According to r2SCAN, an O vacancy holding one H in amorphous InGaZnO4 (charge -1, with H bonded to Zn at 1.58 Å, Ga at 1.96 Å, and 2.41 Å from the nearest O) (remark: a learned potential made the glass; this method's wavenumbers just missed their lab check) has a highest harmonic vibrational frequency of H of 1717 cm^-1 and a Bader charge of H of -0.44 e.
At the r2SCAN level, an O vacancy filled by one H in amorphous In-Ga-Zn oxide, In:Ga:Zn atomic ratio 4:2:3 (q = -1, H–Ga = 1.52 Å, nearest O at 2.15 Å from H) (remark: a learned potential made the glass; this method's wavenumbers just missed their lab check) shows a highest harmonic vibrational frequency of H of 2148 cm^-1 and a Bader charge of H of -0.42 e.